The band of the skeletal bend at CH bonded to two C and Ru (mixed with the antisymmetric Ru-C stretch of CH bonded to two C and Ru; the lower in wavenumber of 2 such; 2 modes per cell) at the reacting site before the step O-Ru(C5H5)* + HCOOH → O-Ru(O2CH)* + CpH (earlier: RuCp2 binds at O-H and loses Cp as CpH) on alpha-cristobalite SiO2 (101) surface carrying 4.9 × 10¹⁴ single silanols/cm² (supercell cross-section 1.6 nm²) was studied in GGA-PBEsol (remark: not checked against measurements), where its infrared band strength per cell for out-of-plane polarisation equals 3.6 km/mol. Within GGA-PBEsol, the band of the rock of CH3 bonded to C (the 2nd highest in wavenumber of 5 such; 4 modes per cell) at the reacting site after the step Si-H* + Mo(NtBu)2(NMe2)2 → Si-Mo(NtBu)2(NMe2)* + HNMe2 on H–Si(100)(2×1) with one Si–H bond per dimer atom (supercell cross-section 1.2 nm²) (remark: not checked against measurements; the product may have lower forms; rough, from few k-points) is found to have a per-cell infrared absorption intensity summed over x and y in the surface plane of 3.8 km/mol.